DFT results

Calculations on a Zn atom (bonded to 5 O; 2.01 Å from the defect) at an O vacancy (charge +2; the missing O was bonded to 2 In and 2 Zn; nearest metals Zn at 2.0 Å, In at 2.2 Å, In at 2.5 Å, Zn at 2.6 Å and Ga at 3.1 Å) in a-InGaZnO4 with r2SCAN (remark: such values missed their lab check; a learned potential made the glass; includes a lasting rearrangement of the glass; the sign means little, as η is near 1) yield a quadrupole coupling C_Q of ⁶⁷Zn of 21.1 MHz and a field-gradient asymmetry η of 0.99.
With rev-vdW-DF2//r²SCAN+rVV10, we obtain for the etch step (*O)2ZrF2 + HF(g) + H2O(g) → (*O)ZrF3···*OH + H2O(g) (HF adding across the Zr-O back bond, with H2O as the proton's relay; once the site has reacted with 1 HF; Zr in place of the reacting Si atom; the site also has a dative bond to *OH) on hydroxylated (101) face of α-cristobalite (SiO2) bearing 4.9 Q³ silanols per nm² (1.63 nm² cell) (remark: r2SCAN+rVV10 missed its lab check on barriers; a lower adsorbed state, with the proton already passed, may exist) an activation barrier (from the adsorbed state) of 0.16 eV and an overall barrier (largest rise from any state to a later one, desorption included) of 0.97 eV.